According to DFT (r2SCAN), a PdAs₂/AlN(0001̄) Schottky junction has an interface energy of 2.25 J/m².